At the r²SCAN+SOC level, monoclinic CsBiN (C2/m, monoclinic) shows an electronic density of states near the Fermi level (within about 0.2 eV) of 0.550 states/eV per atom.